crystal, space group, case, method, remark, result
gaseous MoCp2(OH)2⁺, -, "doublet, cation of: bis(cyclopentadienyl)dihydroxomolybdenum", ωB97X-D3(BJ), -, highest Hirshfeld spin population on one cyclopentadienyl ligand 0.03; Hirshfeld spin population on each hydroxo ligand 0.08
gas-phase dissociative electron attachment e⁻ + SiF2(SMe) → SiF(SMe)⁻ + F, -, -, CCSD(T)//ωB97X-D3(BJ), not checked against measurements, thermochemical threshold energy at 0 K 4.08 eV
WSi2 (tungsten disilicide), "I4/mmm, tetragonal", "slip on (011) with slip vector [100], interplanar spacing at the slip plane 0.97 Å, 2% biaxial tensile strain in the slip plane", RPBE on r2SCAN geometries, not checked against measurements, unstable stacking fault energy (relaxed only along the normal) 1749 mJ/m²
bare Cu(111) slab, -, "reaction Ru(dmbd)(CO)3 → Ru(dmbd)(CO)2* + CO* (Ru(dmbd)(CO)3 = tricarbonyl(2,3-dimethylbutadiene)ruthenium) at a full inhibitor layer of ethanol (bound by EtOH → C2H5O* + ½ H2; 4.7 per nm²), lateral cell area: 1.48 nm²", rev-vdW-DF2//r2SCAN+rVV10, "not checked against measurements; from a constrained structure, not a true saddle; the inhibitors move aside, over an unknown barrier", transition-state energy (relative to the separated reactants) 0.86 eV; activation barrier (from the adsorbed state) 1.25 eV
amorphous InGaZnO4, -, "O atom (bonded to 3 In and 1 Zn; 3.43 Å from the defect) at interstitial H (charge -1; as H on metal; nearest metals Zn at 1.7 Å, In at 1.8 Å, Zn at 2.8 Å, In at 2.8 Å and Ga at 2.9 Å)", DFT-r2SCAN, "such values missed their lab check; a learned potential made the glass; usually not the lowest form at this charge; the sign means little, as η is near 1", quadrupole coupling C_Q of ¹⁷O 2.39 MHz; field-gradient asymmetry η 0.93
h-boron nitride, -, Cl-for-N substitution (Cl_N), DD-RSH-CAM, a charge may not be stable, zero phonon line (electron capture at charge +1) 3.63 eV; relaxation energy (electron capture at charge +1) 1.62 eV; mean phonon energy (electron capture at charge +1) 61 meV; lower bound on the Huang Rhys factor (electron capture at charge +1) 26.5; classical barrier to nonradiative capture (electron capture at charge +1) 0.63 eV; emission peak if radiative (electron capture at charge +1) 2.01 eV
single Rh atom on suspended graphene with a hexavacancy (one C6 ring missing) whose 6 rim atoms are each saturated with one H, -, at its landing site, r2SCAN+rVV10, this method missed its lab check, distance from the sheet's mid-plane 1.59 Å
Σ85 (13 1 0)[001] symmetric tilt grain boundary in bcc Mo, -, -, RPBE, the same calculation in r2SCAN missed its lab check; may depend on the cell's size, grain boundary energy 1.172 J/m²
"amorphous mixed oxide of indium, gallium and zinc in the atomic proportions 5:1:6", -, "O atom (bonded to 2 In, 1 Ga and 1 Zn at 1.95 to 2.21 Å), quenched sample no. 4, free of defects", LAK on r2SCAN geometries, such values missed their lab check; a learned potential made the glass, quadrupole coupling C_Q of ¹⁷O 0.71 MHz
Si–Ge bond cleavage in SiH3-GeH3 (a cluster model of SiGe) by HF2⁻ in aqueous solution, -, "explicit solvation by 3 further H2O, 1 mol dm⁻³ etchant, by an associative mechanism", LC-ωPBE-D3(BJ)/SMD//B3LYP-D4, this method missed its lab check; the change with temperature is unreliable; ωB97M-V's barriers for Ge and SiGe are far above those from measured etch rates, "log10 of the Eyring rate per bond in s⁻¹ (80 °C, 1 mol/L of etchant) -2.1"
gas-phase reaction Mo(NtBu)2(NMe2)2 → Mo(NtBu)2H(NMe2) + MeN=CH2, -, -, PBE0-D3(BJ), not checked against measurements, reaction enthalpy at 298 K 162.0 kJ/mol; reaction entropy at 298 K and 1 bar 174 J/(mol K)
gaseous NMe2Pr⁺, -, "doublet, cation of: N,N-dimethylpropylamine", ωB97X-D3(BJ), -, highest Hirshfeld spin population on one CH3 group 0.12; lowest Hirshfeld spin population on one CH2 group 0.06; highest Hirshfeld spin population on one CH2 group 0.07; Hirshfeld spin population on the N atom 0.64
"CH4 adsorbed on Si(100)-(2×1), with one F on each dimer atom", -, "coverage 0.85 per nm², intact", r2SCAN+rVV10, -, deformation energy of the surface 0.01 eV; deformation energy of the adsorbate 0.00 eV; interaction energy of the deformed adsorbate and surface -0.14 eV; nonlocal dispersion term of the adsorption energy -0.11 eV; zero-point energy change on adsorption 0.04 eV; highest harmonic wavenumber of the adsorbate 3166 cm-1
"HfO2:(Si,Ti) in the polar Pca2₁ phase, on 3.12% and 3.12% of cation sites respectively", -, "fully relaxed (zero stress), one Hf30SiTiO64 SQS realization, single ferroelectric domain, Voigt axes 1 ∥ long lattice vector and 3 ∥ P counted from fluorite", DFT (LDA), not checked against measurements, piezoelectric constant e33 -1.64 C/m²; piezoelectric constant e31 -2.14 C/m²; piezoelectric constant e32 -1.71 C/m²; piezoelectric constant e15 -0.45 C/m²; piezoelectric constant e24 1.03 C/m²
gaseous CuCp(thf), -, name: (cyclopentadienyl)(tetrahydrofuran)copper, B2GP-PLYP-D3(BJ)//ωB97X-D3(BJ), not checked against measurements; the ion is at best metastable, anion vertical detachment energy (the anion is in loosely held pieces) 1.35 eV
additional aluminum atom in the amorphous Nb2O5 matrix, -, "ε_F = E_g/2, referenced to the VBM", DD-PBE0 on r2SCAN geometries, not checked against measurements; a learned potential made the glass, most stable charge state 3 e